Calculated properties

Task: estimate the DFT (r2SCAN) result for ScGaAl in P63/mmc.
Answer: avg. Bader vol. (Sc) 12.1 Å^3, avg. Bader vol. (Ga) 26.9 Å^3 and avg. Bader vol. (Al) 14.1 Å^3

Task: estimate the DFT (r2SCAN) result for PtCs₄Te in P4/mmm, tetragonal.
Answer: avg. Bader vol. (Cs) 41.9 Å^3, avg. Bader vol. (Pt) 51.1 Å^3 and avg. Bader vol. (Te) 64.7 Å^3

Task: estimate the DFT (r2SCAN) result for ZnRh₄B₃ in Pmmm, orthorhombic.
Answer: avg. Bader vol. (Rh) 14.3 Å^3, avg. Bader vol. (Zn) 11.4 Å^3 and avg. Bader vol. (B) 6.8 Å^3

Task: estimate the DFT (r2SCAN) result for GdCl3 in P63/m.
Answer: avg. Bader vol. (Gd) 15.7 Å^3 and avg. Bader vol. (Cl) 26.3 Å^3

Q: What does DFT (r2SCAN) give for Zn₈Ag₃ in C2/m, monoclinic?
A: The avg. Bader vol. (Ag) is 17.7 Å^3 and the avg. Bader vol. (Zn) is 13.8 Å^3.

Task: estimate the DFT (r2SCAN) result for Zn₃Au₅ in P4/mmm, tetragonal.
Answer: avg. Bader vol. (Au) 19.2 Å^3 and avg. Bader vol. (Zn) 11.0 Å^3

Task: estimate the DFT (r2SCAN) result for GdK₃Te₂O₉ in P6₃/mmc, hexagonal.
Answer: avg. Bader vol. (K) 18.7 Å^3, avg. Bader vol. (Gd) 14.4 Å^3, avg. Bader vol. (Te) 8.7 Å^3 and avg. Bader vol. (O) 15.5 Å^3

Task: estimate the DFT (r2SCAN) result for Fe₂LaGeSi in I4mm, tetragonal.
Answer: avg. Bader vol. (La) 20.7 Å^3, avg. Bader vol. (Fe) 14.1 Å^3, avg. Bader vol. (Ge) 20.8 Å^3 and avg. Bader vol. (Si) 19.0 Å^3

Q: What does r²SCAN+rVV10 give for Sr₂BaSb₂ in P-3m1, trigonal?
A: The avg. Bader vol. (Ba) is 31.9 Å^3, the avg. Bader vol. (Sr) is 24.0 Å^3 and the avg. Bader vol. (Sb) is 65.2 Å^3.

Q: What does r²SCAN+rVV10 give for Ga₂CdTe₂Se₂ in C2, monoclinic?
A: The avg. Bader vol. (Cd) is 22.9 Å^3, the avg. Bader vol. (Ga) is 16.4 Å^3, the avg. Bader vol. (Te) is 39.6 Å^3 and the avg. Bader vol. (Se) is 33.3 Å^3.

Task: estimate the DFT (r2SCAN) result for Zn₅IrSc₆ in Cmmm, orthorhombic.
Answer: avg. Bader vol. (Sc) 11.7 Å^3, avg. Bader vol. (Ir) 30.6 Å^3 and avg. Bader vol. (Zn) 23.2 Å^3

Q: What does DFT (r2SCAN) give for ScCr6GaGe5 in Pm?
A: The avg. Bader vol. (Sc) is 11.5 Å^3, the avg. Bader vol. (Cr) is 12.1 Å^3, the avg. Bader vol. (Ga) is 16.1 Å^3 and the avg. Bader vol. (Ge) is 19.7 Å^3.

Task: estimate the DFT (r2SCAN) result for Nd3Ru2Ge2 in Pbcm.
Answer: avg. Bader vol. (Nd) 21.0 Å^3, avg. Bader vol. (Ru) 22.7 Å^3 and avg. Bader vol. (Ge) 23.4 Å^3

Q: What does DFT (r2SCAN) give for LaYBiO2 in I4mm?
A: The avg. Bader vol. (La) is 20.7 Å^3, the avg. Bader vol. (Y) is 14.8 Å^3, the avg. Bader vol. (Bi) is 46.6 Å^3 and the avg. Bader vol. (O) is 13.7 Å^3.

Task: estimate the DFT (r2SCAN) result for In₄PtMg in Cmcm, orthorhombic.
Answer: avg. Bader vol. (Mg) 8.3 Å^3, avg. Bader vol. (Pt) 28.8 Å^3 and avg. Bader vol. (In) 24.8 Å^3

Task: estimate the DFT (r2SCAN) result for YFe2SiC in Cmcm.
Answer: avg. Bader vol. (Y) 13.4 Å^3, avg. Bader vol. (Fe) 12.3 Å^3, avg. Bader vol. (Si) 16.5 Å^3 and avg. Bader vol. (C) 13.3 Å^3